First-principles data

[DFT (PBEsol)] trigonal Au2CuIn3Sn6 in P3m1, +0.8% equibiaxial strain in (0001): ε_⊥ (normal to the (0001) plane) = -0.728 %
[DFT (PBEsol)] HfTa2Nb2N5 in I4mm, +1.6% biaxial strain in the (001) plane: mean atomic volume = 11.0 Å³ per atom
[DFT (PBE)] monoclinic ordered Mg0.5Zn0.5O in Cm (remark: doubtful): harmonic average of the effective mass of holes over crystal directions = 0.827 m_0
[DFT (PBEsol)] pyrochlore La2Zr2O7, under uniaxial strain of -1% in the [111] direction (remark: doubtful): harmonic average of the effective mass of holes over crystal directions = 0.801 m_0
[SevenNet-l3i5 (machine-learned potential)] Ga2InAl2N5 in R3m, +1% biaxial strain in the (0001) plane: E(ε) − E(0) = 2.975 meV per atom, direction-averaged in-plane stress σ_ip (positive for tension) = 4.742 GPa
[DFT (PBEsol)] trigonal ZnSiN2 in P3m1, under uniaxial strain of -1.6% in the [1-100] direction: average lateral strain = 0.414 %
[GLLB-SC] tetragonal ScTaO4 in I-4m2, under uniaxial strain of +3% in the [100] direction: average electron effective mass = 0.66 m_0
[SCAN] PdFe in Pm-3m, at 7.5 GPa: mean atomic volume = 13.3 Å³ per atom
[r2SCAN meta-GGA] WSnS3Se, 2D sheet: mean nearest-neighbor separation = 2.464 Å, distance between the outermost atomic planes = 3.169 Å, unit-cell parameter a = 3.411 Å, unit-cell edge length b = 6.398 Å, average of the 6 shortest interatomic distances from the Sn site = 2.704 Å
[DFT-LDA] hexagonal TiCoSi in P-62m: electronic density of states near the Fermi level (within about 0.2 eV) = 0.724 states/eV per atom
[HSE06@PBE] cubic Cs2TlBiBr6 in Fm-3m, -2.4% equibiaxial strain in (001): calculated minimum vertical band gap = 1.896 eV
[HSE06@PBE] orthorhombic AgHg2GaS4 in Pmn2_1: calculated band gap E_g = 1.28 eV
[GFN1-xTB (tight binding)] tetragonal CoNiSi4 in P4/mmm, -2% equibiaxial strain in (001): mean atomic volume = 14.1 Å³ per atom
[DFT (PBE)] rhombohedral ordered In0.5GaAl0.5Se3 in R3: crystallographic density D_x = 5.425 g/cm³, mean nearest-neighbor separation = 2.572 Å, unit-cell parameter a = 6.661 Å, unit cell dimension c = 18.04 Å, average of the 4 shortest interatomic distances from the Se site = 2.675 Å
[DFT (PBEsol)] rhombohedral ordered NaCl0.8Br0.2 in R-3m, +1.2% equibiaxial strain in (0001): calculated band gap E_g = 4.18 eV
[DFT (PBE)] tetragonal ordered Hf0.5Zr0.5O2 in P-4m2, under uniaxial strain of +2% in the [110] direction: average electron effective mass = 0.85 m_0
[PET-OMAD-S (machine-learned potential)] trigonal GaB2As2Sb in P3m1: stiffness matrix element C44 = 51.54 GPa, ν_H = 0.242, empirically estimated Vickers hardness = 8.520 GPa, longitudinal acoustic velocity (polycrystalline average) = 5.445 km s⁻¹, S-wave velocity of the polycrystalline material = 3.175 km s⁻¹, θ_D from the mean sound velocity = 400.5 K
[SevenNet-l3i5 (machine-learned potential)] KRb3Ni2O4 in Amm2, +2.4% biaxial strain in the (001) plane: mean atomic volume = 23.7 Å³ per atom
[TASK] hexagonal Na3Sb: calculated minimum vertical band gap = 2.202 eV; vs measured: band gap = 1.1 eV (hexagonal, n-type photocathode)
[SCAN] monoclinic ordered Ge0.25Si0.75 in Cm: calculated minimum vertical band gap = 0.619 eV
[r2SCAN meta-GGA] fcc W: electronic density of states near the Fermi level (within about 0.2 eV) = 1.227 states/eV per atom, mean magnitude of the group velocity on the Fermi surface = 4.857 10⁵ m/s
[GW (G0W0@PBE)] zinc-blende GaAs in F-43m, -0.75% equibiaxial strain in (110): calculated minimum vertical band gap = 1.013 eV; vs measured: unstrained GaAs (sphalerite, F-43m): band gap = 1.43 eV (at Γ)
[DFT (PBEsol)] tetragonal ordered In0.25Ga0.25Al0.5N in P-42m: G_Hill = 92.78 GPa, isotropic Young's modulus in the Voigt–Reuss–Hill (VRH) scheme = 237.4 GPa, stiffness matrix element C11 = 254.4 GPa, stiffness matrix element C12 = 143.1 GPa, stiffness matrix element C13 = 143.8 GPa
[DFT (PBEsol)] RuCoNi2Si8 in P2/m, -2% biaxial strain in the (001) plane: electronic density of states near the Fermi level (within about 0.4 eV) = 0.250 states/eV per atom